First-principles data

Calculations on NaBaSF [P4/nmm] with DFT-r2SCAN yield a lowest optical phonon at the zone centre (negative if imaginary) of 71.55 cm⁻¹, a mean electronic relative permittivity of 3.445, a long-wavelength refractive index (mean over directions) of 1.856 and a birefringence (extraordinary less ordinary index) of -0.065.
Calculations on Cd3Zn3S5Se [P3m1] (lattice fixed to that of Mg3Zn3S5Se) with DFT-PBEsol yield a lowest optical phonon at the zone centre (negative if imaginary) of 24.05 cm⁻¹.
With DFT-r2SCAN, we obtain for Ti6HfAl [P-6m2] a lowest optical phonon at the zone centre (negative if imaginary) of 82.34 cm⁻¹.
With SevenNet-l3i5+D3(BJ) (machine-learned potential), we obtain for FeCuC5N6O [I4mm] (-1.2% biaxial strain in the (001) plane) a lowest optical phonon at the zone centre (negative if imaginary) of -164.4 cm⁻¹.